Calculated properties

Q: What does r²SCAN give for GaCrS₃ (Pnma)?
A: The calculated band-gap energy is 2.01 eV.